cubic Al2Sc in No. 227 was studied in PBEsol on rescaled r2SCAN geometries (remark: not checked against measurements), where its bulk ballistic conductance per unit area along [110] at 300 K equals 0.545 ×10¹⁵ S/m². Nb3Al in Pm-3n was studied in PBEsol + non-self-consistent spin-orbit coupling on rescaled r2SCAN geometries (remark: not checked against measurements), where its bulk ballistic conductance per unit area along [100] at 300 K equals 0.904 ×10¹⁵ S/m². Within PBEsol + non-self-consistent spin-orbit coupling on rescaled r2SCAN geometries, Ru2Al3 in I4/mmm (remark: not checked against measurements) is found to have a bulk ballistic conductance per unit area along [1-10] at 300 K of 0.510 ×10¹⁵ S/m². Within RPBE on rescaled r2SCAN geometries, TaN in Fm-3m (remark: not checked against measurements) is found to have a bulk ballistic conductance per unit area along [100] at 300 K of 1.45 ×10¹⁵ S/m². Within RPBE on rescaled r2SCAN geometries, hexagonal NbSi2 in No. 180 (remark: not checked against measurements) is found to have a bulk ballistic conductance per unit area along [11-2-3] at 300 K of 0.367 ×10¹⁵ S/m².